a-InGaZnO<sub>4</sub> (cooling rate 270 K/ps), Zn atom (bonded to 4 O; 3.31 Å from the defect) at interstitial H (charge +1; as a hydroxyl; nearest metals Zn at 2.5 Å, Zn at 2.5 Å, In at 2.7 Å, Ga at 3.0 Å and Ga at 3.0 Å) by HSE06 on r2SCAN geometries (remark: such values missed their lab check; a learned potential made the glass) -> quadrupole coupling C_Q of ⁶⁷Zn -17.4 MHz